Calculated properties

| compound | space group | method | result |
|---|---|---|---|
| Ba3Y3MgSe8 | R-3m | r2SCAN+rVV10 | ε′(633 nm) 4.8; Im(ε) at 633 nm 0.27 |
| tetragonal VRh6Ir | P4/mmm, #123 | r2SCAN | mean net atomic charge of V from Bader analysis 1.27 e; mean net atomic charge of Rh from Bader analysis -0.18 e; mean net atomic charge of Ir from Bader analysis -0.18 e |
| ZrIr2Zn | P4/mmm | r2SCAN | R(450 nm) 54 %; R(550 nm) 56 %; R(633 nm) 56 %; R(650 nm) 56 % |
| trigonal GeSiAsP | P3m1, #156 | r2SCAN+rVV10 | minimum silicon–phosphorus bond distance d_min 2.31 angstrom; minimum germanium–silicon bond distance d_min 2.38 angstrom; minimum germanium–arsenic bond distance d_min 2.40 angstrom |
| monoclinic Sr3Pd2Ga4 | C2/m, #12 | r2SCAN | DOS at the Fermi level 0.56 per eV per atom |
| orthorhombic RbNbB2O6 | Pmn21, #31 | r2SCAN | m*_DOS (electrons) 1.3 m_e; 300 K effective density of conduction-band states N_C 3.7e+19 cm⁻³; ΔE to next CB 0.23 eV; m_h* 2.3 m_e; density of states effective mass of holes 5.5 m_e; valence-band effective DOS at 300 K 3.3e+20 cm⁻³ |
| monoclinic C12H12CdCl2N2 | C2/c, #15 | r2SCAN+rVV10 | mean net atomic charge of N from Bader analysis -1.33 e; mean net atomic charge of H from Bader analysis 0.06 e; mean net atomic charge of Cd from Bader analysis 1.23 e; mean net atomic charge of C from Bader analysis 0.17 e; mean net atomic charge of Cl from Bader analysis -0.69 e |
| orthorhombic Ni2In2Ga | Immm, #71 | r2SCAN | 3d orbital population per Ni atom (occupied states) 8.9; E_F-referenced center of mass of the occupied Ni 3d partial DOS -2.05 eV; 5s orbital population per In atom (occupied states) 1.1; E_F-referenced center of mass of the occupied In 5s partial DOS -5.74 eV; 5p orbital population per In atom (occupied states) 2.1; E_F-referenced center of mass of the occupied In 5p partial DOS -3.89 eV |